3C-carborundum (space group F$\bar{4}$3m, no. 216), Ti interstitial, net charge +4 e by r²SCAN -> onsite force constant Φ$_{ii}$ of the titanium atom along any direction 43.9 eV/Å²